| compound | space group | system | functional | remark | result |
|---|---|---|---|---|---|
| clean W(110) | - | reaction PhNMe2 → C8H10N* + H* (by C-H scission; PhNMe2 = N,N-dimethylaniline), 1.13 nm² of surface per supercell | RPBE//r²SCAN+rVV10 | r2SCAN+rVV10 missed its lab check on barriers | activation barrier (from the adsorbed state) 0.91 eV; transition-state energy (relative to the separated reactants) -0.09 eV |
| germanium-doped ZrO2, antipolar orthorhombic phase (Pbca), dopant concentration 18.8% of cation sites | - | stress-free, Zr26Ge6O64 SQS supercell, one configuration | LDA | not checked against measurements | computed band gap (counting any defect levels) 3.13 eV |
| rutile germanium oxide | - | (V(Ge)–H(i)) defect complex, charge -2, spin 1/2, about Cs symmetry, nucleus: Ge with 6 O at 1.78 to 1.95 Å, 3.37 Å from the atom with the most spin, mean of 2 alike | DD-PBE0 on HSE06 geometries | the isotropic part lacks core polarization | isotropic ⁷³Ge hyperfine coupling a 0.84 MHz; axial ⁷³Ge hyperfine coupling b (A∥ = a + 2b) -0.08 MHz |
| baddeleyite (zirconium oxide) | - | Rh(Zr), net spin moment: 1 μB for charge 0, 0 μB for charge -1 | HSE06 | such barriers missed their lab check, and real ones can be far lower | classical capture barrier from the configuration-coordinate curves (electron capture at charge 0) 1.96 eV; Marcus capture barrier (electron capture at charge 0) 2.16 eV |
| amorphous InGaZnO4 cooled from the melt at 270 K/ps | - | O atom (bonded to 1 In, 2 Ga and 1 Zn; 3.71 Å from the defect) at interstitial H (charge -1; as H on metal; nearest metals Ga at 1.7 Å, In at 2.0 Å, In at 2.7 Å, Ga at 3.1 Å and Ga at 3.1 Å) | HSE06 on r²SCAN geometries | such values missed their lab check; a learned potential made the glass; usually not the lowest form at this charge | quadrupole coupling C_Q of ¹⁷O -2.61 MHz |
| the gas-phase ion-pair formation e⁻ + ScH2 → ScH⁺ + H⁻ + e⁻ | - | - | r²SCAN-D4//ωB97X-D3(BJ) | not checked against measurements | thermochemical threshold energy at 0 K 8.45 eV |
| Si-doped polar orthorhombic (Pca2_1) HfO2 with Si on 6.25% of the cation sites and uncompensated vacancies on 1.56% of the O sites | - | no applied stress, random alloy modelled by one Hf30Si2O63 SQS, single-domain, axis convention: 1 the longest axis, 3 parallel to P on the fluorite-referenced branch | r²SCAN+rVV10 | - | clamped-ion piezoelectric constant e33 0.53 C/m²; internal-strain part of the piezoelectric constant e33 -2.26 C/m²; clamped-ion elastic constant C33 460 GPa |
| MoOCl* → MoCl* + O* on the Si-terminated Mo5Si3(110) surface | - | - | r²SCAN+rVV10//rev-vdW-DF2 | the same calculation in rev-vdW-DF2 missed its lab check; the saddle has no imaginary mode on a rigid slab | activation barrier from the adsorbed reactant 0.22 eV |
| O vacancy decorated with 2 H atoms close to the a-Al2O3/bixbyite-In2O3(001) interface | - | 0.1 Å from interface 1 on the amorphous Al2O3 side | HSE06 | one site in one model; a nearby site is lower; a lower state of another sort isn't counted; a lower structure may be missing; the passivant doesn't stay bonded at the defect; binding against interstitial H probably comes from the glass's unlike sites, not an attraction; the defect moves or rebonds away from this site; includes a wider rearrangement of the stack; an unsure charge correction; not checked against measurements | binding energy (positive if bound) relative to 2 separate atoms of interstitial H 4.9 Å into the amorphous Al2O3 (Fermi level at mid-gap of bixbyite In2O3) 0.99 eV |
| zinc telluride (ZnTe) | F-43m | iron replacing zinc at the intrinsic stacking fault on the (111) plane, q = +1 | r2SCAN | not checked against measurements | segregation energy (on the site nearest the fault plane, negative if bound, from the side of the polar fault on which the guest's energy is lower) 0.000 eV; segregation energy (on the lowest site near the fault, negative if bound, from the side of the polar fault on which the guest's energy is lower) -0.007 eV |
| α-quartz SiO2 | P3221 | Zr on Si's site next to interstitial Na, charge +1, atom: Na with 6 O at 2.19 to 2.56 Å and 2 Si at 2.82 to 2.84 Å, part of the defect | r2SCAN | - | Bader charge of Na (ground state) 0.87 e |
| tetragonal (P42/nmc) ZrO2 with Y on 3.12% of the cation sites and Ta on 3.12% of the cation sites | - | stress-free, one quasi-random Zr30YTaO64 cell | r2SCAN | the same calculation in r2SCAN+rVV10 missed its lab check | energy relative to the polar Pca21 phase 27.3 meV per formula unit |
| wurtzite BeO | P63mc | H on O's site, charge -1, H relaxed off the site, like an interstitial beside a vacancy, no free-carrier scattering, 1e20 defects/cm³ | HSE06 (partly with r²SCAN force constants) + T-matrix and Boltzmann transport | the same calculation in r2SCAN missed its lab check on dopants that give free carriers; the defect's scattering is probably a little low | mean phonon-defect scattering rate (3 THz) 1.9 ns⁻¹; mean phonon-defect scattering rate (4 THz) 7.3 ns⁻¹; mean phonon-defect scattering rate (6 THz) 62 ns⁻¹; mean phonon-defect scattering rate (8 THz) 110 ns⁻¹; mean phonon-defect scattering rate (12 THz) 140 ns⁻¹; mean phonon-defect scattering rate (16 THz) 160 ns⁻¹ |
| BN/t-WSi2(112) (Si-terminated) | - | - | rev-vdW-DF2 | this method missed its lab check; the surface itself rearranges | formation energy (against BH3(g), NH3(g) and H2(g)) -0.57 eV |
| Ni3Sb | Pmmn | r2SCAN structure, axes a < c < b | r²SCAN+SOC + Boltzmann transport with a constant mean free path | the same calculation in r2SCAN missed its lab check | apparent carrier density from the size of the mean Hall coefficient at 295 K 44.2 ×10²² cm⁻³; Hall mobility at 295 K per nm of mean free path 0.162 cm²/(V s) |
| neutral Mn atom interacting with a neutral Pd atom in vacuum | - | lowest-energy electronic solution found, vs. two non-interacting atoms | scalar-relativistic PBE0 | not checked against measurements | interaction energy (2 Å apart) -1.076 eV |